Simulation summary

We ran PBEsol on the PdPtSi(100) surface (I-4m2, no. 119) (slab thickness = 6.1 Å) and found that its WF is 4.97 eV.